Mg2CdZnO4 (space group P4mm), (110) surface, 4.4 Å film by DFT-PBEsol -> VBM depth below vacuum 5.01 eV
orthorhombic TaTi3Si4 (space group Pmmm) by LDA (VWN) -> N(E) within ~0.4 eV of E_F 0.592 states/eV per atom
monoclinic In2Ga3AlN6 (space group Cm), Sn_{In} defect (site 2 of 2), 1/6 substitution by DFT-PBEsol -> length of lattice vector a 12.16 Å, lattice constant b 3.277 Å, c 7.820 Å, ⟨d_NN⟩ (dopant site, 4-fold coordination) 2.085 Å, volumetric strain based on volume per atom 0.621 %
AuAlSe2 (space group Pmn21), sheet, 4 layers by HSE06@PBE -> calculated minimum vertical band gap 1.053 eV